compound & system & method & remark & result \\
\hline
the reaction BH3* → BH2* + H* on Ru(10-15) precovered with 11.8 B per nm² & 1.35 nm² cell & RPBE//rev-vdW-DF2 & - & barrier height from the adsorbed reactant to the transition state 0.20 eV; activation energy of the reverse reaction from the separately adsorbed products 0.33 eV; apparent activation barrier, referenced to the gas-phase reactant -1.92 eV; transition-state energy relative to that on the clean surface, both referenced to the gas phase 0.28 eV \\
the reaction Ir(acac)(CO)2* → Ir(acac)(CO)* + CO* on Ir(211) precovered with 4.4 Al per nm² & 1.82 nm² cell, acac: acetylacetonate & r²SCAN+rVV10//rev-vdW-DF2 & the same calculation in rev-vdW-DF2 missed its lab check on clean surfaces' barriers; an adsorbed state may be short-lived; only an estimate, as no saddle converged & barrier height from the adsorbed reactant to the transition state 0.93 eV \\
the reaction Rh(hfac)(CO)2* → Rh(CO)2* + hfac* on Rh(111) precovered with 2.5 I per nm² & 1.57 nm² cell, hfac: hexafluoroacetylacetonate & rev-vdW-DF2 & this method missed its lab check on clean surfaces' barriers; the barrier may be too high, as the path starts above the reactants' lowest state & barrier height from the adsorbed reactant to the transition state 1.06 eV; apparent activation barrier, referenced to the gas-phase reactant -2.22 eV \\